DFT results

Task: estimate the r2SCAN + Landauer transport result for Mn segregated to the Σ11 (113)[1-10] symmetric tilt GB in face-centred cubic Cu (substitutional at Cu site, 3.14 solute atoms/nm²) (remark: this method missed its lab check on pure metals' clean boundaries; what a magnetic solute adds depends strongly on the functional; may not be converged).
Answer: spin-up specific resistance 0.143 fΩ m² and spin-down RA product 0.580 fΩ m²